First-principles data

gaseous InH2(SMe), name: dihydrido(methanethiolato)indium / ωB97X-D3(BJ) / Hirshfeld charge on In: 0.46 e / Hirshfeld partial charge of each terminal H ligand at the In center: -0.13 e / Hirshfeld charge on the methanethiolato ligand: -0.20 e
the reaction CNH* → CN* + H* on Al/Co-terminated CoAl(110) / harmonic transition-state theory on rev-vdW-DF2 (remark: this method missed its lab check on barriers) / log10(k<sub>f</sub>/s⁻¹) at 200 °C: 8.1 / log10(k<sub>f</sub>/s⁻¹) at 300 °C: 9.0 / log10(k<sub>f</sub>/s⁻¹) at 400 °C: 9.6 / log10 of the reverse rate coefficient in s⁻¹ per surface site at 300 °C, for unit coverages of the reacting species: 4.1
hydroxylated anatase TiO<sub>2</sub>(001) bearing 4.7 terminal OH groups per nm², etch step HCl(g) → Cl (on 1 Ti) + H (on 1 O) (HCl splitting its H-Cl bond, starting over Ti and O), 1.28 nm^2 surface supercell / transition-state theory on HSE06-D3(BJ)//r2SCAN+rVV10 (remark: not checked against measurements) / log10 of the reaction rate per free site (s⁻¹) from the gas at 1 Torr and 25 °C: 4.8 / log10 of the reaction rate per free site (s⁻¹) from the gas at 1 Torr and 250 °C: 4.0 / log10 of the reaction rate per free site (s⁻¹) from the gas at 1 Torr and 600 °C: 3.7 / log10 of the first-order rate constant in s⁻¹ for reaction of the adsorbed reactant at 25 °C: 9.3 / log10 of the first-order rate constant in s⁻¹ for reaction of the adsorbed reactant at 250 °C: 10.5 / log10 of the first-order rate constant in s⁻¹ for reaction of the adsorbed reactant at 600 °C: 11.1
an isolated pair of neutral Li and As atoms, lowest electronic state found, classical scattering by the repulsive part of the potential, by centre-of-mass energy / scalar-relativistic CCSD(T) (remark: not checked against measurements) / σ<sub>MT</sub>(E = 100 eV): 1.69 Å² / σ<sub>MT</sub>(E = 300 eV): 0.873 Å² / σ<sub>MT</sub>(E = 1000 eV): 0.345 Å² / σ<sub>MT</sub>(E = 3000 eV): 0.130 Å²
InGaZnO<sub>4</sub> (amorphous), O atom (neighbours Ga at 1.93 Å (which has 4 O), In at 2.16 Å (5 O), In at 2.17 Å (6 O), In at 2.34 Å (6 O); 2.5 Å from the defect) at an O vacancy (charge 0; the missing O was bonded to 3 In and 1 Ga; nearest metals In at 1.8 Å, In at 2.0 Å, In at 2.2 Å, Ga at 2.4 Å and Ga at 3.3 Å), 1 eV smearing, energy calibration from the experimental ZnO peak position / r2SCAN with a full core hole (remark: not checked against measurements; a learned potential made the glass) / maximum cross-section σ<sub>max</sub> of the 1st of 3 O K-edge absorption peaks: 1.10 Mb / maximum cross-section σ<sub>max</sub> of O K-edge absorption peak 2 of 3: 0.74 Mb / peak absorption cross section σ<sub>peak</sub> at the oxygen K edge (3rd peak out of 3): 0.70 Mb
4H-SiC (P63mc), C on Si's site next to a vacancy of Si, 4H polytype, charge -1, spin 3/2, on the hexagonal site of Si and the quasi-cubic site of Si, about Cs symmetry, nucleus: C with 4 C at 1.57 to 1.69 Å, part of the defect, 1.57 Å from the atom with the most spin / r2SCAN on HSE06 geometries (remark: in a test radical the isotropic part was over 25% off the all-electron value) / A<sub>iso</sub>(¹³C): -9.42 MHz / b(¹³C) (where A∥ = a + 2b): 0.35 MHz
bond-breaking step HCHO* → HCO* + H* on fluorine-precovered iridium (111), 13.6 F nm⁻², cell cross-section 1.03 nm^2 / RPBE//rev-vdW-DF2 (remark: the clean surface's value is doubtful) / ΔΔE_TS (covered − clean, each vs. gas phase): 0.11 eV
cubic BAs (F-43m), Cr on B's site, charge +1, 2 unpaired electrons / r2SCAN / isotropic on-site force constant of Cr: 17.3 eV/Å²
aqueous cleavage of the Zn-O bond of Zn(OH)(H2O)2-OSn(OH)3 (a cluster model of an oxide of In, Ga, Zn or Sn, such as IGZO or ITO) by HF with H3O⁺, 1 M pre-complexed etchant, +3 explicit H2O, new metal-ligand bond forms first / PBE0-D3(BJ)/SMD//B3LYP-D4 (remark: this method missed its lab check; no saddle was found, so a constrained structure stands in for it; includes the metal's uptake of water; the metal may hold too few waters; forms with a further bridge, which can be much lower, were left out) / Gibbs free energy of TS3 (Zn-O bond cleavage) relative to the separated reactants at 25 °C: -107.7 kJ/mol
AlH(CH<sub>3</sub>)<sub>2</sub>F(a) → AlH(CH<sub>3</sub>)F(a) + CH<sub>3</sub>(a) at the Al-terminated Al<sub>3</sub>Ti(110) surface / rev-vdW-DF2 / breaking Al-C bond distance at the TS: 2.44 Å / imaginary frequency of the transition state (magnitude, rigid slab): 72 cm-1 / ZPE correction to E<sub>a</sub>,fwd: 0.01 eV
CF2 adsorbed on hydroxylated wurtzite ZnO(10-10), with 3.0 terminal OH, 3.0 bridging OH and 3.0 H2O per nm², coverage 0.75 per nm², intact / r2SCAN+rVV10 (remark: at best metastable, as a reacted form is lower in r2SCAN+rVV10; a bond of the surface opens) / deformation energy of the surface: 2.09 eV / deformation energy of the adsorbate: 0.43 eV / interaction energy between the distorted adsorbate and distorted surface: -4.50 eV / non-local van der Waals contribution to the adsorption energy: -0.23 eV / ΔZPE of adsorption: 0.10 eV / highest harmonic ν̃ of the adsorbate: 1129 cm-1
the aqueous cleavage of the Ge-O bond of Ge(OH)3-OGeH3 (a cluster model of GeO2) by F⁻, 3 further explicit waters, etchant at 1 mol/L, an alternative to the lowest path found, associative path / PBE0-D3(BJ)/SMD//B3LYP-D4 (remark: this method missed its lab check) / ΔG‡(25 °C, largest rise from reactants or any earlier minimum): 71.7 kJ/mol
hydroxylated monoclinic ZrO2(-111), with 4.5 bridging OH per nm², tetrakis(dimethylamido)hafnium adsorbed, 1.33 nm² cell, gas at 10 Pa / transition-state theory on r2SCAN+rVV10 (remark: not checked against measurements; includes a rearrangement of the surface) / log10(equilibrium coverage) of the molecularly adsorbed species at 250 °C, as a fraction of sites and with reactions neglected: 0.0
gas-phase reaction Y(MeCp)3 + H2O → Y(MeCp)2(OH) + MeCpH / ωB97M-V//PBE0-D3(BJ) (remark: not checked against measurements) / ΔH<sub>rxn</sub> at 298 K: 17.6 kJ/mol / free energy change ΔG for the reaction at 298 K, 1 bar: -4 kJ/mol / free energy change ΔG for the reaction at 500 K, 1 bar: -18 kJ/mol / free energy change ΔG for the reaction at 700 K, 1 bar: -33 kJ/mol
α-cristobalite SiO<sub>2</sub>(101) surface with 4.9 single silanol groups per nm², gain peak (mostly the O-H stretch of weakly hydrogen-bonded OH bonded to Si; the lower in wavenumber of 2 such) in the infrared difference spectrum (after less before, reacting groups only, field normal to the surface, 20 cm-1 line width) of the step Hf-O-H* + HfCl4 → Hf-O-HfCl3* + HCl (earlier: HfCl4 binds at O-H and loses Cl as HCl, then H2O replaces the grafted group's Cl with OH, releasing HCl (three times)), supercell cross-section 1.6 nm² / r2SCAN+rVV10 (remark: such values missed their lab check in r2SCAN+rVV10; the product may have lower forms) / ω<sub>harm</sub>: 3641 cm-1
Rh<sub>2</sub>Si (011) (Pnma), outer planes as cut: Si2/Rh2/Rh2/Rh2 at depths of 0.0/0.1/1.1/1.4 Å, axes: 5.5 × 3.9 × 7.4 Å / RPBE//rev-vdW-DF2 (remark: not checked against measurements) / surface formation energy: 1.97 J/m2
non-crystalline HfO<sub>2</sub> with 6.7 surface OH groups per square nanometer, reaction [C5H7O2]* + HfI4 → I* + [C5H7O2]HfI3* at a full inhibitor layer of acetylacetone (enol) (bound by Hacac + OH* → C5H7O2* + H2O; 3.3 per nm²), less one molecule per cell,, in-plane cell area 1.19 nm², pressure of the gas 10 Pa / transition-state theory on rev-vdW-DF2//r2SCAN+rVV10 (remark: not checked against measurements; from a constrained structure, not a true saddle; one patch of a glass that a learned potential made; the constraint may raise the top; the product can fall back, so it assumes a further step that takes 1 s; with estimated vibrations) / log10(net TOF / s⁻¹) at 150 °C, without competing reactions: -18.3 / log10(net TOF / s⁻¹) at 250 °C, without competing reactions: -17.6 / log10(net TOF / s⁻¹) at 350 °C, without competing reactions: -17.2
gas-phase dissociative electron attachment e⁻ + WCp(CO)2 → WCp(CO)⁻ + CO / B2GP-PLYP-D3(BJ)//ωB97X-D3(BJ) (remark: not checked against measurements; a ground state's spin is unsure) / thermodynamic threshold energy at 0 K: 1.28 eV
P21/c Hf<sub>0.5</sub>Zr<sub>0.5</sub>O<sub>2</sub> with 6.25% of the cations replaced by Sn, σ = 0, single SQS configuration, Hf<sub>15</sub>Zr<sub>15</sub>Sn<sub>2</sub>O<sub>64</sub> / HSE06 (remark: not checked against measurements) / computed band gap (counting any defect levels): 5.24 eV
R3m InGaZnO<sub>4</sub> with 11.1% of the In atoms replaced by Nb (1.4×10²¹ cm⁻³), crystal with Ga and Zn in separate layers, periodic array of neutral dopants, at the undoped r2SCAN lattice, site symmetry m / r2SCAN (remark: not checked against measurements; the cell's shape limits the site symmetry; another form is close in energy, and other methods may prefer it) / average first-shell distance around niobium: 2.083 Å / shortest bond length around Nb: 2.067 Å / d<sub>max</sub>(Nb–NN): 2.101 Å / displacement of the Nb atom from its ideal lattice site: 0.04 Å / mean NN distance d<sub>NN</sub> of the replaced atom (undoped host): 2.188 Å
the reaction CH2NH* → CH2N* + H* on Co(0001) / harmonic transition-state theory on RPBE//rev-vdW-DF2 / log10(k<sub>f</sub>/s⁻¹) at 200 °C: 6.2 / log10(k<sub>f</sub>/s⁻¹) at 300 °C: 7.4 / log10(k<sub>f</sub>/s⁻¹) at 400 °C: 8.3 / log10 of the reverse rate coefficient in s⁻¹ per surface site at 300 °C, for unit coverages of the reacting species: 2.8 / common logarithm of the reaction probability per molecule striking the surface from the gas at 300 °C: -5.5
the aqueous equilibrium [Sn(NH3)(H2O)5]²⁺ + NH3 ⇌ [Sn(NH3)2(H2O)2]²⁺ + 3 H2O / DLPNO-CCSD(T)/CBS//B3LYP-D4 plus ωB97M-V/SMD solvation with no outer waters (remark: the same calculation in ωB97M-V/SMD missed its lab check; the method's mean absolute error on like measurements is 9.5 log units) / log K for binding at 25 °C: 8.7
second intermediate in the aqueous cleavage of the Ge-N bond of Ge(OH)3-NHGeH3 (a cluster model of germanium oxynitride) by OH⁻, 3 further explicit waters, etchant at 1 mol/L, associative path; at this point: adduct / ωB97M-V/SMD//B3LYP-D4 / Wiberg bond index (WBI) for the Ge-N bond to the departing group: 0.45 / intrinsic atomic orbital partial charge on the central germanium atom: 1.68 e / IAO charge on the leaving N: -0.86 e
cleavage of the Si(NH<sub>2</sub>)<sub>2</sub>–H bond in gas-phase SiH(NH<sub>2</sub>)<sub>2</sub> / B2GP-PLYP-D3(BJ)//ωB97X-D3(BJ) (remark: not checked against measurements) / BDE at 0 K: 1.69 eV